Q: What does DFT-r2SCAN give for RbGdSe2 (R-3m)?
A: The crystal density is 5.30 g/cc, the E_hull (compound itself excluded from the hull) is -190 meV/atom and the E_coh per atom is 4.46 eV atom⁻¹.